DFT results

ZnRh2Ge (space group No. 123) by BEEF-vdW (remark: doubtful: it includes the strain energy of another functional's geometry) => ΔHf -0.45 eV/atom
Fe5O8, (110) film, thickness t ≈ 10 Å by DFT (r2SCAN) => workfunction 5.39 eV
TiWNiCu (space group P4mm), Zr substituting for Ti, 25% Zr by DFT-PBEsol => a-axis length 2.673 angstrom, unit-cell edge length c 7.570 angstrom, average distance from the dopant site to its 12 nearest neighbors 2.714 angstrom, lattice volume change on a per-atom basis 2.332 %
CoPTe(001) slab (space group No. 198), 5.8 Å thick film by WC (remark: doubtful: it includes the strain energy of another functional's geometry) => surface energy 0.95 J m-2